rutile titanium dioxide, constrained to the MoO$_2$ lattice; MACE-MPA-0 (machine-learned potential); polycrystalline shear modulus in the Voigt-Reuss-Hill approximation: 67.95 GPa; VRH-averaged elastic modulus E: 171.0 GPa; elastic modulus C$_{11}$: 175.3 GPa; elastic modulus C$_{12}$: 77.20 GPa; elastic modulus C$_{13}$: 92.40 GPa; elastic modulus C$_{33}$: 191.2 GPa [experiment: unstrained TiO2 (rutile, P42/mnm): shear modulus 110 GPa (298 K), Young's modulus 283 GPa (ceramic), C11 271.4 GPa (single crystal, 298 K, adiabatic), C12 177.96 GPa (single crystal, 298 K), C13 149 GPa (single crystal, 293 K), C33 460 GPa (single crystal)]
Fe$_2$K$_3$F$_7$ in I4/mmm; DFT-r2SCAN; calculated lowest unoccupied minus highest occupied band energy on the Brillouin-zone sampling grid (can exceed the band gap, 0 if smaller than 0.1 eV): 1.32 eV